Computed values

r2SCAN predicts that Ti3Nb4MoC8 (titanium niobium molybdenum carbide) in P-4m2, No. 115 has a D_calc of 6.85 g cm⁻³, a cohesive energy E_c of 7.35 eV atom⁻¹ and a Fermi-level density of states of 0.353 per eV per atom. r2SCAN predicts that AlAuCuInTe4 in I-4, No. 82 has a D_calc of 6.29 g cm⁻³ and a cohesive energy E_c of 3.15 eV atom⁻¹. r2SCAN gives silicon(IV) oxide in P-62c, No. 190 a D_calc of 1.77 g cm⁻³ and a decomposition energy ΔE_d (compound minus competing phases) of 40 meV atom⁻¹. Experiment gives SiO2 (hexagonal) a density of 2650 kg/m³ (298 K). r2SCAN gives In9S10 in P-3m1 a D_calc of 4.58 g cm⁻³, a decomposition energy ΔE_d (compound minus competing phases) of 23 meV atom⁻¹, a cohesive energy E_c of 3.38 eV atom⁻¹ and a Fermi-level density of states of 0.05 per eV per atom. r2SCAN gives C3Mg4N13Zr12 in R-3m, No. 166 a D_calc of 6.15 g cm⁻³, a decomposition energy ΔE_d (compound minus competing phases) of 1 meV atom⁻¹, a cohesive energy E_c of 6.65 eV atom⁻¹ and a Fermi-level density of states of 0.14 per eV per atom. r2SCAN+rVV10 predicts that TlPbF3 (thallium lead fluoride) in R3m, No. 160 has a D_calc of 7.71 g cm⁻³, a decomposition energy ΔE_d (compound minus competing phases) of 62 meV atom⁻¹ and a cohesive energy E_c of 3.87 eV atom⁻¹. r2SCAN gives Ta3N (tantalum nitride) in R-3c, No. 167 a D_calc of 15.75 g cm⁻³, a decomposition energy ΔE_d (compound minus competing phases) of 59 meV atom⁻¹ and a Fermi-level density of states of 0.56 per eV per atom. r2SCAN+rVV10 gives Br2K4O in I4/mmm, No. 139 a D_calc of 2.60 g cm⁻³, a decomposition energy ΔE_d (compound minus competing phases) of 2 meV atom⁻¹ and a cohesive energy E_c of 3.01 eV atom⁻¹. r2SCAN predicts that Na2SeS4 in Pnma has a D_calc of 2.46 g cm⁻³, a decomposition energy ΔE_d (compound minus competing phases) of 37 meV atom⁻¹ and a cohesive energy E_c of 2.93 eV atom⁻¹. r2SCAN predicts that the Ru-Ga-Al compound RuGaAl in P4/mmm, No. 123 has a D_calc of 7.94 g cm⁻³, a decomposition energy ΔE_d (compound minus competing phases) of 60 meV atom⁻¹, a cohesive energy E_c of 4.80 eV atom⁻¹ and a Fermi-level density of states of 0.17 per eV per atom. r2SCAN predicts that CrB4 in Immm has a D_calc of 4.30 g cm⁻³, a decomposition energy ΔE_d (compound minus competing phases) of 9 meV atom⁻¹, a cohesive energy E_c of 5.91 eV atom⁻¹ and a Fermi-level density of states of 0.09 per eV per atom. Experiment gives CrB4 (orthorhombic, Pnnm) a density of 4.25 g/cm³. r2SCAN predicts that Al2SnO5 (aluminum tin oxide) in Cmcm, No. 63 has a D_calc of 4.79 g cm⁻³, a decomposition energy ΔE_d (compound minus competing phases) of 98 meV atom⁻¹ and a cohesive energy E_c of 5.75 eV atom⁻¹.